DFT results

Within r2SCAN with HSE06 band edges, the point defect Co_{Y} in Sr6YAl(BO3)6 [No. 148] (remark: further charges may be stable) is found to have a no. of unpaired electrons for defect charge +1 of 1, a no. of unpaired electrons for defect charge -1 of 3 and a no. of unpaired electrons for defect charge -2 of 2. Al on Ti's site in normal spinel Mg2TiO4 [Fd-3m] was studied in r2SCAN with HSE06 band edges (remark: further charges may be stable), where its no. of unpaired electrons for defect charge 0 equals 1 and its no. of unpaired electrons for defect charge -1 equals 0.00. Within r2SCAN+rVV10 with HSE06 band edges, the point defect N_{As} in Ca4As3 [No. 55] (site 8i at 0.16 0.18 0.23) (remark: further charges may be stable) is found to have a no. of unpaired electrons for defect charge +2 of 0.00, a no. of unpaired electrons for defect charge 0 of 0.00 and a no. of unpaired electrons for defect charge -1 of 1. The point defect Si_{P} in ZnSnP14 [No. 62] (site 8d at 0.02 0.58 0.85) was studied in r2SCAN with HSE06 band edges, where its no. of unpaired electrons for defect charge +1 equals 0.00, its no. of unpaired electrons for defect charge 0 equals 1 and its no. of unpaired electrons for defect charge -1 equals 0.00.